Simulation summary

According to evGW0@r²SCAN, aluminum gallium tin oxide (Al2Ga2SnO8) in No. 12 has a calculated minimum direct energy gap of 5.617 eV. According to DFT-LDA, C12H8AgN5O3 in C2 has a calculated minimum direct energy gap of 1.472 eV.